Computed values

- CoSi2 (Fm-3m), free-standing 0.75 nm thick (110) film, 4 atomic layers, with 5 F atoms/nm² adsorbed in an ordered layer on the top face: r²SCAN relaxed interlayer spacing (layers 1 and 2 from the top) 1.780 Å, relaxed interlayer spacing (layers 2 and 3 from the top) 1.891 Å, relaxed interlayer spacing (layers 3 and 4 from the top) 1.826 Å
- PtAl (P213, No. 198), substrate-free layer, 1.46 nm thick, parallel to the (100) plane, 12 atomic planes, top and bottom Al/Pt-terminated and truncated 0.92 Å above the next Al/Pt plane: r²SCAN relaxed interlayer spacing (layers 1 and 2 from the top) 0.728 Å, relaxed interlayer spacing (layers 2 and 3 from the top) 1.620 Å, relaxed interlayer spacing (layers 3 and 4 from the top) 0.856 Å
- molybdenum (Mo) (Im-3m, No. 229), substrate-free layer, 0.47 nm thick, parallel to the (100) plane, 3 ML thick: r²SCAN (remark: magnetic here, unlike the bulk, perhaps spuriously) relaxed interlayer spacing (layers 1 and 2 from the top) 1.431 Å, relaxed interlayer spacing (layers 2 and 3 from the top) 1.431 Å
- copper (Cu) (Fm-3m, No. 225), substrate-free layer, 2.27 nm thick, parallel to the (111) plane, 11 ML thick: r²SCAN relaxed interlayer spacing (layers 1 and 2 from the top) 2.050 Å, relaxed interlayer spacing (layers 2 and 3 from the top) 2.059 Å, relaxed interlayer spacing (layers 3 and 4 from the top) 2.064 Å